Calculated properties

We ran LDA on AsCu₃Se₄ (No. 215) and found that its V/N is 20.3 Å^3/atom.
When As₂BaCoRu (No. 119) is calculated with PBEsol, the incompressibility is 87 GPa.
When AlBCr₂ (No. 194) (+1.6% uniaxial strain along [11-20]) is calculated with SevenNet-0 (machine-learned potential), the V/N is 10.9 Å^3/atom.
When C₆Ti₅Zr (No. 164) is calculated with PBEsol, the V/N is 10.4 Å^3/atom.